Simulation summary

formula	symmetry	system	theory	remark	result	observed
RbKSn2Bi2	P3m1, No. 156	neutral bismuth interstitial, 24 atoms per supercell	GGA-PBEsol	-	computed energy of the lowest unoccupied state relative to the highest occupied state 0.000 eV	-
Cs4RuO4	C2/m, No. 12	(010) surface plane, 6.6 Å thick film	MACE-MPA-0 (machine-learned potential)	-	E_surf 0.22 J/m²	-
Ga2S2Te	I4_1md, No. 109	phosphorus at the sulfur position, 1 in every 12 substituted	r²SCAN	doubtful	computed largest eigenvalue gap in the neighborhood of the Fermi level 2.120 eV	-
Se	-	(001) film, about 11 Å thick, with Te for the outermost Se	r2SCAN+D3(BJ)	doubtful: the cells may differ in a second way, such as a distortion that only some of them made, so their differences needn't come from the stated change	DOS within ~0.2 eV of E_F 0.335 states/eV per atom	-
Ti6Rh7Al16	Fm-3m, No. 225	neutral rhodium-on-titanium antisite defect, 29 atoms per supercell	r²SCAN	-	average nearest-neighbor outward relaxation at the defect site 0.021 Å; largest atomic shift in the host crystal 0.184 Å	-
CdHgS2	I-42d, No. 122	(110) surface plane, 8.3 Å thick film	HSE	-	computed minimum direct energy gap 2.031 eV	-
V2MoPd	P4/nmm, No. 129	-	HSE	-	computed E_g 0.00 eV	-
SiSb2Te4	R-3m	sheet, 1 layer	r2SCAN+rVV10	-	EA 4.14 eV	-
Ge3C4	Cm, No. 8	silicon at the germanium position (site 4 of 6), 1 in every 18 substituted	r²SCAN	-	unit-cell parameter a 14.62 Å; unit cell dimension b 2.703 Å; cell parameter along the c axis 10.67 Å; mean separation between the doped site and its nearest neighbour (NN) 2.015 Å; relative change in volume per atom -0.352 %	-
Heusler TiPd2Al	-	(110) surface plane, 6.6 Å thick film	GGA-PBEsol	-	E_surf 1.64 J/m²	-
TiRhCoSn	F-43m, No. 216	indium at the tin position, 1 in every 8 substituted	r²SCAN	not the ground state	DOS within ~0.4 eV of E_F 0.270 states/eV per atom; spin polarisation near the Fermi level 81.43 %; net magnetic moment of the simulation cell (spin only) 15 μ_B; largest local spin magnetic moment μ_spin 1.623 μ_B	-
FeCo5Pd2	P3m1, No. 156	(11-20) surface plane, 5.1 Å thick film	r²SCAN	-	DOS within ~0.2 eV of E_F 0.813 states/eV per atom; spin polarisation near the Fermi level -60.52 %; largest local spin magnetic moment μ_spin 3.277 μ_B	-
Si7CGe6	R3, No. 146	neutral interstitial oxygen atom, 28 atoms per supercell	r2SCAN0	doubtful	computed largest eigenvalue gap in the neighborhood of the Fermi level 1.920 eV	-
NiAs-type AlAs	-	-	GGA-PBEsol	-	Voigt–Reuss–Hill shear modulus 39.68 GPa; modulus of elasticity (Hill average) 103.8 GPa; elastic stiffness coefficient c11 145.3 GPa; elastic stiffness coefficient c12 61.73 GPa; elastic stiffness coefficient c13 60.92 GPa; elastic stiffness coefficient c33 154.8 GPa	AlAs (F-43m): shear modulus 42.4 GPa, Young's modulus 116 GPa
Cs2Tl3Cl5	C2/m	(100) surface, 13.3 Å film	LDA	doubtful: it includes the strain energy of another functional's geometry	E_surf 0.25 J/m²	-
CsRbTl2I4	P2/m, No. 10	-	GGA-PBEsol	-	computed largest eigenvalue gap in the neighborhood of the Fermi level 2.778 eV; computed energy of the lowest unoccupied state relative to the highest occupied state 2.778 eV	-
Ga3Al2As2Sb3	I-4m2, No. 119	(100) surface plane, 8.4 Å thick film	r²SCAN	doubtful: the cells may differ in a second way, such as a distortion that only some of them made, so their differences needn't come from the stated change	EA 4.05 eV	-
Y2ScGa6	P6/mmm, No. 191	-	LDA	-	DOS within ~0.2 eV of E_F 0.475 states/eV per atom	-
Ti5NiGa4	P4/mmm, No. 123	(110) surface plane, 3.9 Å thick film	MACE-MPA-0 (machine-learned potential)	-	E_surf 1.45 J/m²	-
HfWSi2C4	P3m1, No. 156	nitrogen at the carbon position (next to 4 Si), 1 in every 16 substituted	r²SCAN	-	DOS within ~0.4 eV of E_F 0.348 states/eV per atom	-
YPt2Al	R-3m	-	r2SCAN+D3(BJ)+SOC	-	V/N 18.7 A^3/atom	-
Ba2Pd6GeAs	R-3m, No. 166	(11-20) surface plane, 6.7 Å thick film	r²SCAN	-	work function Φ 3.80 eV	-
Ga2Si2O7	C2/m, No. 12	-	r²SCAN	-	electron effective mass 0.40 m_0	-
TaW4	I4/m	(100) surface, 7.1 Å film	HSE	-	work function Φ 4.43 eV	-
Al2BP3	Imm2, No. 44	(100) surface plane, 7.2 Å thick film	HSE12s	-	IP 6.09 eV	-
Ag4Zn2Ga5	C2/m, No. 12	(001) surface plane, 6.3 Å thick film	r²SCAN	-	E_surf 0.83 J/m²	-
Ba3In2Sn3	Cmcm, No. 63	cadmium at the tin position (9-fold site), with 8.33% cadmium	r²SCAN	-	unit-cell parameter a 4.958 Å; unit cell dimension b 13.32 Å; cell parameter along the c axis 17.03 Å; avg. dopant–NN distance (2 neighbors) 3.053 Å; relative change in volume per atom 0.235 %	-
Rb3RhCl5F	Cm	-	r²SCAN	-	V/N 32.4 A^3/atom	-
Sr2SnO4	Cmce, No. 64	(110) surface plane, 10.4 Å thick film	HSE	-	E_surf 1.22 J/m²	-
IrCo7	Fm-3m, No. 225	-	r²SCAN	-	DOS within ~0.4 eV of E_F 0.761 states/eV per atom; spin polarisation near the Fermi level -64.34 %; largest local spin magnetic moment μ_spin 1.996 μ_B	-
Sc6GaN7	I4/mmm, No. 139	-	PET-OMat-S (machine-learned potential)	-	heat of formation -1.67 eV per atom	-
CaCO3-IIIb	-	neutral oxygen vacancy defect (site 4 of 6), relative to the pure elements, supercell of 40 atoms	HSE	doubtful: it includes the strain energy of another functional's geometry	energy of formation 4.87 eV	-